Q: What does r2SCAN give for a near-interface Ga dangling bond (three N neighbours) with an extra F, SiO2 on polar-face Al0.25Ga0.75N (0.6 Å into the Al0.25Ga0.75N from interface 1, the metal face, (0001), of Al0.25Ga0.75N against SiO2) (remark: one site in one model; the site was built around H, so may be tight; a lower structure may be missing; the passivant also bonds to other atoms; not checked against measurements)?
A: The Eb (>0 bound) vs. interstitial F at 4.8 Å in Al0.25Ga0.75N, EF = E_VBM(Al0.25Ga0.75N) is 3.31 eV.